Simulation summary

## Ta3Nb3AsP5 in Cm
LAK results
remark: doubtful: it includes the strain energy of another functional's geometry
ΔH_mix relative to TaNbP2 (Cm) and TaNbAs2 (Cm): 6.890 meV per atom